DFT results

Crystal & Space group & Theory & Remark & Result \\
\hline
As₂S₃(010) (P2₁/c) grown on CuInSe₂(110) (I4̄2d) & - & r2SCAN+rVV10 with HSE06 band edges & - & barrier height for holes going from As₂S₃ to CuInSe₂ -1.21 eV; barrier height for electrons going from CuInSe₂ to As₂S₃ 0.754 eV \\
Ag host with Ge solute at T = 550 K & - & r2SCAN & - & Gibbs energy of GB segregation -0.235 eV; GB segregation energy at the energetically preferred site -0.431 eV; volume change per solute atom 0.09 Å^3 \\
NbN(100) (Fm3̄m)/MgF₂(100) (P4₂/mnm) & - & r2SCAN+rVV10 & this method failed a lab check: work of separation & W_sep 1.06 J/m² \\
P-3m1 MgI2(0001) on R-3m NaYS2(0001) & - & r2SCAN+rVV10 & - & W_sep 0.266 J/m²; closest atomic contact across the interface 3.31 Å; interface dipole 0.308 eV \\
TiN(100) (Fm3̄m)/TmN(100) (Fm3̄m) Schottky contact & - & r2SCAN+rVV10 with HSE06 band edges & this method failed a lab check: a barrier's change between two metals on one substrate; 4f levels left out & Φ_Bn -0.326 eV; Φ_Bp 1.26 eV \\
β-Al₀.₇₅In₀.₂₅GaO₃/β-Al₀.₅In₀.₅GaO₃ heterojunction, coherently strained to (010)-oriented β-Al₀.₇₅In₀.₂₅GaO₃ & - & a dielectric-dependent hybrid + spin-orbit coupling & - & barrier height for electrons going from β-Al₀.₇₅In₀.₂₅GaO₃ to β-Al₀.₅In₀.₅GaO₃ -0.636 eV; calculated band gap E_g of β-Al₀.₇₅In₀.₂₅GaO₃ 5.55 eV; calculated band gap E_g of β-Al₀.₅In₀.₅GaO₃ 4.70 eV \\
LaAlO₃(110) (Pm3̄m)/GaSb(110) (F4̄3m) & - & r2SCAN+rVV10 & - & W_sep 0.565 J/m²; closest atomic contact across the interface 1.93 Å; interface dipole -0.822 eV \\
P21/c Ba3P14(010) on Pbam Ca2SnO4(101) & - & r2SCAN+rVV10 with HSE06 band edges & - & barrier height for holes going from Ba₃P₁₄ to Ca₂SnO₄ 1.73 eV; barrier height for electrons going from Ca₂SnO₄ to Ba₃P₁₄ -0.306 eV \\
Pr₂O₂Se(0001) (P3̄m1) grown on Al₂O₃(0001) (R3̄c) & - & r2SCAN+rVV10 with HSE06 band edges & 4f levels left out & barrier height for holes going from Pr₂O₂Se to Al₂O₃ 2.02 eV; barrier height for electrons going from Al₂O₃ to Pr₂O₂Se -3.17 eV \\
P63mc CdSe(10-10) on C2/c SrGeO3(10-1) & - & r2SCAN+rVV10 with HSE06 band edges & - & barrier height for holes going from CdSe to SrGeO₃ 2.12 eV; barrier height for electrons going from SrGeO₃ to CdSe -1.70 eV \\
ZrSSe/WSeTe van der Waals heterostructure & - & r2SCAN+rVV10 with HSE06 band edges & unreliable, as it has next to no gap & barrier height for electrons going from WSeTe to ZrSSe -1.37 eV \\
MoO₂(001) (P4₂/mnm)/InSe(0001) (P6₃/mmc) & - & r2SCAN+rVV10 & this method failed a lab check: work of separation & W_sep 0.683 J/m² \\
TaN(110) contact to ML α-In₂Se₃ (octahedral In down) & - & r2SCAN+rVV10 & the sheet didn't stay whole & energy per unit area to separate the interface into unrelaxed slabs 4.14 J/m²; interlayer spacing at the contact 2.34 Å; work function Φ of the contact 4.32 eV; vacuum level change (sheet-covered minus bare surface) -0.136 eV \\
PbO(100) (Pbcm)/CuInSe₂(101) (I4̄2d) & - & r2SCAN+rVV10 & - & W_sep 0.234 J/m²; closest atomic contact across the interface 3.37 Å; interface dipole -0.0809 eV \\
ZnO/Mg₀.₂₅Cd₀.₂₅Zn₀.₅O heterojunction, coherently strained to (0001)-oriented ZnO & - & HSE06 + spin-orbit coupling & - & barrier height for electrons going from ZnO to Mg₀.₂₅Cd₀.₂₅Zn₀.₅O -0.266 eV; calculated band gap E_g of ZnO 2.47 eV; calculated band gap E_g of Mg₀.₂₅Cd₀.₂₅Zn₀.₅O 2.38 eV \\
PtGe₂(010) (Pnnm)/LaCuO₂(011̄2) (R3̄m) & - & r2SCAN+rVV10 & this method failed a lab check: work of separation & W_sep 0.937 J/m² \\
ZnF₂(110) (P4₂/mnm)/ZnS(110) (F4̄3m) & - & r2SCAN+rVV10 & - & W_sep 0.763 J/m²; closest atomic contact across the interface 1.93 Å; interface dipole 0.507 eV \\
Ag(110) (Fm3̄m)/CuAlSe₂(110) (I4̄2d), lattice match 3 & - & r2SCAN+rVV10 & - & closest atomic contact across the interface 2.58 Å; interface dipole -0.608 eV \\
interface between Ti₃Al and amorphous Al₂O₃ & - & r2SCAN with HSE06 band edges & a learned potential made the glass; doubtful & Φ_Bp 4.60 eV \\
In2Se3-up on PbI2 & - & r2SCAN+rVV10 with HSE06 band edges & - & barrier height for electrons going from PbI₂ to In₂Se₃-up -1.10 eV \\
Au(100) (Fm3̄m)/BaZrO₃(100) (Pm3̄m) & - & r2SCAN+rVV10 & this method failed a lab check: work of separation & W_sep 1.19 J/m² \\
Si₀.₆₈₇₅Ge₀.₃₁₂₅/Si₀.₅₆₂₅Ge₀.₄₃₇₅ heterojunction, coherently strained to (110)-oriented Si & - & HSE06 + spin-orbit coupling & - & barrier height for electrons going from Si₀.₆₈₇₅Ge₀.₃₁₂₅ to Si₀.₅₆₂₅Ge₀.₄₃₇₅ 0.0343 eV; barrier height for holes going from Si₀.₆₈₇₅Ge₀.₃₁₂₅ to Si₀.₅₆₂₅Ge₀.₄₃₇₅ -0.130 eV; calculated band gap E_g of Si₀.₆₈₇₅Ge₀.₃₁₂₅ 0.848 eV; calculated band gap E_g of Si₀.₅₆₂₅Ge₀.₄₃₇₅ 0.752 eV \\
Mg(0001) (P6₃/mmc)/Rb₂Se(110) (Fm3̄m), lattice match 3 & - & r2SCAN+rVV10 & - & closest atomic contact across the interface 2.64 Å; interface dipole 2.11 eV \\
Ni₃P(110) (I4̄)/BaS(100) (Fm3̄m) Schottky contact & - & r2SCAN+rVV10 with HSE06 band edges & this method failed a lab check: a barrier's change between two metals on one substrate & Φ_Bn 0.995 eV; Φ_Bp 2.07 eV \\
I4/mcm W5Si3(110) on F-43m CdSe(110) & - & r2SCAN+rVV10 with HSE06 band edges & this method failed a lab check: a barrier's change between two metals on one substrate & Φ_Bn -0.300 eV; Φ_Bp 1.69 eV \\
P63/mmc Na3Sb(10-10) on Pnma YScO3(110) & - & r2SCAN+rVV10 with HSE06 band edges & - & barrier height for holes going from Na₃Sb to YScO₃ 2.67 eV; barrier height for electrons going from YScO₃ to Na₃Sb -2.74 eV \\
Mg(0001) (P6₃/mmc)/Si₃N₄(101̄0) (P6₃/m) Schottky contact & - & r2SCAN+rVV10 with HSE06 band edges & this method failed a lab check: a barrier's change between two metals on one substrate & Φ_Bn 3.16 eV; Φ_Bp 2.64 eV \\
NbWNi₆ intermetallic & P4/mmm & r2SCAN & - & B_0 250 GPa \\
R-3 NiTiO3(0001) on P-3m1 BaMg2Bi2(0001) & - & r2SCAN+rVV10 & - & W_sep 2.11 J/m²; closest atomic contact across the interface 2.10 Å; interface dipole -0.536 eV \\
β-Al₀.₅Ga₁.₅O₃/β-Al₁.₅In₀.₅O₃ heterojunction, coherently strained to (010)-oriented β-Ga₂O₃ & - & a dielectric-dependent hybrid + spin-orbit coupling & this method failed a lab check: barrier for holes & barrier height for holes going from β-Al₀.₅Ga₁.₅O₃ to β-Al₁.₅In₀.₅O₃ 0.304 eV \\
R-3c AlF3(10-14) on F-43m BeTe(110) & - & r2SCAN+rVV10 with HSE06 band edges & - & barrier height for holes going from AlF₃ to BeTe -7.52 eV; barrier height for electrons going from BeTe to AlF₃ 0.846 eV \\
MgSe(100) (Fm3̄m)/AlAs(110) (F4̄3m) & - & r2SCAN+rVV10 & - & W_sep 0.722 J/m²; closest atomic contact across the interface 2.60 Å; interface dipole -1.53 eV \\